Computed values

Q: What does LAK on r2SCAN geometries give for an In atom (bonded to 4 O; 3.65 Å from the defect) at an O vacancy holding one H (charge -1; as H on metal; the missing O was bonded to 2 Ga and 2 Zn; nearest metals Ga at 1.3 Å, Zn at 1.8 Å, Zn at 2.0 Å, Zn at 3.1 Å and Ga at 3.6 Å) in amorphous In-Ga-Zn oxide (In:Ga:Zn = 1:3:6) (remark: such values missed their lab check, which had only other elements; a learned potential made the glass; metals trap two of the electrons, and in HSE06 such forms are almost never as stable as charge +1; includes a lasting rearrangement of the glass)?
A: The nuclear quadrupole interaction constant C_Q(¹¹⁵In) is -222 MHz.

Q: What does a collision-limit estimate on ωB97M-V//PBE0-D3(BJ) give for the gas-phase reaction SF3 → SF2 + F (remark: not checked against measurements)?
A: The log10(k∞,max/s⁻¹) at 200 °C is -10.2, the log10(k∞,max/s⁻¹) at 300 °C is -5.6 and the log10(k∞,max/s⁻¹) at 400 °C is -2.4.

Task: estimate the HSE06 + one-dimensional multiphonon theory result for a defect pair of aluminum on the gallium site and the oxygen vacancy (Al$_{Ga}$–V$_{O}$) in monoclinic InGaZnO$_4$ (space group P2/m, No. 10) (ordered-cation cell, O site, neighbours 2 Ga + 2 Zn, d$_{avg}$ = 1.99 Å, M = 1 μB (q = +1), M = 0 μB (q = 0), metastable at q = +1) (remark: one charge is never the lowest (negative U); the pair isn't bound at some charges; other routes probably dominate; such values missed their lab check badly, and real capture can be far faster).
Answer: direct multiphonon hole capture cross-section at 300 K, charge state 0 8.1e-19 cm², direct multiphonon hole capture cross-section at 150 K, charge state 0 2e-19 cm², direct multiphonon hole capture cross-section at 450 K, charge state 0 2.2e-18 cm², direct multiphonon rate coefficient for hole capture at T = 300 K into the defect with initial charge q = 0 6.6e-12 cm³/s and E$_a$ of the hole-capture cross-section σ$_p$(T) around 300 K (initial charge state q = 0) 0.06 eV

Task: estimate the PBEsol at r2SCAN's lattice result for a defect pair of a native carbon interstitial and an oxygen interstitial defect (C$_{i}$–O$_{i}$) in 4H-SiC (4H, q = 0, C1 defect symmetry).
Answer: average distance between the defect C atom and 2 neighboring C atoms 1.516 Å and d(O–C) at the defect 1.464 Å

Q: What does r2SCAN with spin–orbit coupling + Boltzmann transport with a constant relaxation time give for Cu3Au-type ScIr$_3$ (crystal structure from r2SCAN) (remark: the same calculation in r2SCAN missed its lab check on Hall coefficients for a constant mean free path)?
A: The ordinary low-field Hall coefficient R$_H$ at 295 K (negative for electrons) is 1.13 ×10⁻¹⁰ m³/C.

Q: What does r2SCAN+rVV10 give for Si2Cl6 adsorbed on Si(100)-(2×1), with one H on each dimer atom (coverage 0.85 per nm², intact)?
A: The net charge of the adsorbed species by Bader partitioning is -0.03 e and the vacuum level shift ΔE$_{vac}$ due to adsorption is 0.05 eV.

Q: What does optB88-vdW//r2SCAN+rVV10 give for trimethylaluminium adsorbed on a full inhibitor layer of (dimethylamino)trimethylsilane (bound by SiMe3(NMe2) + H* → SiC3H9* + C2H7N; 2.8 per nm²) on non-crystalline SiO$_2$ with 4.1 surface OH groups per square nanometer (1.45 nm² of surface per supercell) (remark: not checked against measurements; one patch of a glass that a learned potential made; the slab has a lower form)?
A: The non-dissociative adsorption energy (negative if bound) is -0.68 eV.

Task: estimate the transition-state theory on optB88-vdW//r2SCAN+rVV10 result for the reaction [C2H5O]* + Hf(NMe2)4 → NMe2* + [C2H5O]Hf(NMe2)3 (Hf(NMe2)4 = tetrakis(dimethylamido)hafnium) at a full inhibitor layer of ethanol (bound by EtOH + OH* → C2H5O* + H2O; 5.6 per nm²), less one molecule per cell, on OH-covered Cu$_2$O(100) (5.6 bridging OH per nm²), a model for native Cu oxide (1.43 nm² supercell, gas pressure 10 Pa) (remark: not checked against measurements; from a constrained structure, not a true saddle; with estimated vibrations).
Answer: lg(k/s⁻¹) for the reaction starting from the adsorbed state, 250 °C -16.9

Task: estimate the r2SCAN meta-GGA result for an O atom (neighbours Ga at 1.86 Å (which has 5 O), In at 2.14 Å (5 O); H at 0.994 Å; 0.99 Å from the defect) at interstitial H (charge 0; as a hydroxyl; nearest metals Ga at 2.1 Å, Ga at 2.4 Å, In at 2.7 Å, Ga at 2.7 Å and Ga at 3.3 Å) in amorphous In-Ga-O with In:Ga = 1:5 (remark: not checked against measurements; a learned potential made the glass; this form is never the stable one in HSE06).
Answer: ¹⁷O a$_{iso}$ -84.0 MHz, smallest-magnitude principal value of the ¹⁷O hyperfine tensor -71.0 MHz, ¹⁷O hyperfine tensor eigenvalue of second-largest magnitude -71.0 MHz and ¹⁷O hyperfine coupling A$_{zz}$ (largest-magnitude principal value) -110 MHz

Q: What does r2SCAN+rVV10 give for isolated K atom on substrate-free 1T-SnS$_2$ single layer with a cross-layer S vacancy pair on nearest-neighbour top and bottom sites (at the saddle point for penetration through the sheet) (remark: the highest hop lies on one face, not in the crossing)?
A: The d$_⊥$ from the sheet mid-plane is 2.88 Å, the net Bader charge of K is 0.88 e, the m$_{Hirshfeld}$(K) is 0.06 μ_B, the total spin moment M$_{tot}$ is 1 μ_B, the shortest K–S interatomic distance is 3.16 Å and the shortest K–Sn interatomic distance is 3.69 Å.

Task: estimate the r2SCAN with spin–orbit coupling result for PtGa (space group P213) (r2SCAN structure).
Answer: mean Fermi velocity v$_F$ 5.15 ×10⁵ m/s

Q: What does r2SCAN+rVV10 give for polar Pca2₁ HfO$_2$ with cation-site fractions of 12.5% Y and 12.5% Nb (zero pressure, one Hf$_{24}$Y$_4$Nb$_4$O$_{64}$ SQS)?
A: The mean Bader net atomic charge on yttrium is 2.25 e, the mean Bader net atomic charge on hafnium is 2.73 e, the mean Bader net atomic charge on niobium is 2.88 e and the mean Bader net atomic charge on oxygen is -1.34 e.

Q: What does r2SCAN meta-GGA give for interstitial aluminum (Al$_{i}$) diffusion in zinc-blende GaAs (path: the lowest for long-range travel, charge +3) (remark: this method missed its lab check)?
A: The lowest eigenvalue of the saddle-point elastic dipole tensor relative to the orientation-averaged ground state (positive for lattice expansion) is -0.6 eV, the intermediate principal component of the activation elastic dipole, saddle point minus orientation-averaged ground state (positive if it expands the crystal) is 0.6 eV and the highest principal value of the activation elastic dipole tensor (saddle point minus orientation-averaged ground state, positive for expansion) is 0.6 eV.

Task: estimate the HSE06 hybrid DFT result for interstitial H near the interface of amorphous HfO2 on amorphous In2O3 (0.5 Å into the amorphous HfO2 from interface 2, bonded to 1 O at charge +1, bonded to 2 In at charge -1) (remark: one site in one model; one charge is only metastable; its depth differs with its charge; this method missed its lab check).
Answer: (+1/0) charge transition level above the VBM of amorphous In$_2$O$_3$ 5.43 eV, trap depth below the conduction band of amorphous In$_2$O$_3$, +1/0 transition -3.40 eV, (+1/0) charge transition level above the VBM of amorphous HfO$_2$ 5.44 eV, trap depth below the conduction band of amorphous HfO$_2$, +1/0 transition 0.12 eV, (+1/-1) charge transition level above the VBM of amorphous In$_2$O$_3$ 3.44 eV and trap depth below the conduction band of amorphous In$_2$O$_3$, +1/-1 transition -1.40 eV

Q: What does ωB97X-D3(BJ) give for gaseous Si(OMe)(OEt) (name: ethoxo(methoxo)silicon)?
A: The shortest distance from the central silicon atom to a ligand oxygen atom is 1.636 Å, the max. central atom-ligand distance d(Si-O) is 1.660 Å and the ∠O–Si–O is 101 deg.

Q: What does a collision-limit estimate on r2SCAN-D4//PBE0-D3(BJ) give for the gas-phase reaction SiF3Cl → SiF2Cl + F (remark: not checked against measurements)?
A: The log10(k∞,max/s⁻¹) at 200 °C is -53.9, the log10(k∞,max/s⁻¹) at 300 °C is -41.3 and the log10(k∞,max/s⁻¹) at 400 °C is -32.5.